DFT results

With HSE06 + one-dimensional multiphonon theory, we obtain for Au replacing Zn (AuZn) in wurtzite OZn (space group No. 186) (total spin moment of 0 μB in the +1 charge state and 1 μB in the 0 charge state) (remark: a lower electronic state was found; one vibration describes it poorly; other routes probably dominate; such values missed their lab check badly, and real capture can be far faster) an electron capture cross section by direct multiphonon emission at room temperature for the defect in charge state +1 of 3.1e-15 cm², an electron capture cross section by direct multiphonon emission at 150 K for the defect in charge state +1 of 3.1e-15 cm², an electron capture cross section by direct multiphonon emission at 450 K for the defect in charge state +1 of 3e-15 cm², an electron trapping coefficient at room temperature via direct multiphonon emission, trap charge state +1 prior to capture of 7.3e-08 cm³/s and a thermal activation energy of σ_n near 300 K, electron capture at q = +1 of 0.00 eV.

Calculations on Mn on Al's site in wurtzite AlN (space group P63mc) (charge 0, spin 2, about C3v symmetry, nucleus: Al with 4 N at 1.89 to 1.90 Å, 3.06 Å from the atom with the most spin, mean of 3 alike) with DD-PBE0 on HSE06 geometries yield a quadrupole coupling constant C_Q(²⁷Al) of 1.76 MHz and a site spin magnetisation (Voronoi-cell integration) of 0.003 electrons.

Calculations on the band of the antisymmetric Hf-O stretch of O bonded to three Hf and Mo (mixed with the Hf-O stretch of O bonded to Hf and Mo; Mo-O stretch of O bonded to three Hf and Mo; one mode per cell) at the reacting site before the step O-MoO2Cl* + H2O → O-MoO2(OH)* + HCl (earlier: MoO2Cl2 binds at O-H and loses Cl as HCl) on hydroxylated monoclinic HfO2(-111), with 2.3 terminal OH and 2.3 bridging OH per nm² (1.3 nm² cell) with DFT (PBEsol) yield an average bond length for the stretching mode of 2.170 angstrom.

Calculations on gaseous Mo(EtCp)(CO) (name: carbonyl(ethylcyclopentadienyl)molybdenum) with ωB97M-V//ωB97X-D3(BJ) (remark: a ground state's spin is unsure) yield an EA_adiab of 0.66 eV.